DFT results

## hexagonal gallium mononitride, O interstitial (O(i)), charge -1, spin 1/2, about Cs symmetry, nucleus: O with 3 Ga at 1.80 to 2.11 Å, part of the defect, 2.1 Å from the atom with the most spin
r2SCAN on HSE06 geometries results
remark: this charge is never the stable one; the sign means little, as η is near 1
quadrupole coupling eQVzz/h of ¹⁷O: 2.53 MHz

## amorphous InGaZnO4, O atom (neighbours Ga at 1.90 Å (which has 4 O), In at 2.12 Å (5 O), In at 2.30 Å (5 O), In at 2.59 Å (6 O); 3.93 Å from the defect) at an O vacancy (charge +2; the missing O was bonded to 1 In, 1 Ga and 1 Zn; nearest metals In at 2.2 Å, Ga at 2.4 Å, Zn at 2.7 Å, Zn at 2.8 Å and In at 3.2 Å)
HSE06 ΔSCF on r2SCAN geometries results
remark: not checked against measurements; a learned potential made the glass; without the cell's charged background, about 0.2 eV higher per unit of positive charge
core-level O 1s binding-energy shift (relative to its element's mean in the defect-free film): 0.47 eV

## amorphous SiO2 with 4.1 OH per nm², etch step (*O)3Si(OH) + HF(g) → (*O)2SiF(OH) + *OH (HF breaking the Si-O back bond, with a neighbouring group of the surface as the proton's relay), at a site where one Si atom starts bonded to O at 1.59, O at 1.61, O at 1.64, O at 1.65 Å, 1.45 nm² cell
ωB97M-V//r2SCAN+rVV10 results
remark: not checked against measurements; one patch of a glass that a learned potential made; one site of one small amorphous model; the surface is metastable, as it has a lower form
adsorption energy before reaction (negative if bound): -0.70 eV
reaction energy (from the separated reactants to the product): -1.27 eV
reaction energy (from the separated reactants to the product, at the best site found): -1.39 eV

## monoclinic hafnium(IV) oxide [P2_1/c], F dopant on an O site (F(O)), charge -1, on the O site with 3 Hf at 2.04 to 2.14 Å, atom: F with 3 Hf at 2.16 to 2.26 Å and 6 O at 2.48 to 2.78 Å, part of the defect
r2SCAN ΔSCF results
remark: such values missed their lab check, which had only other elements
initial-state part of the F 1s shift (relative to F on O's site at charge +1): -0.60 eV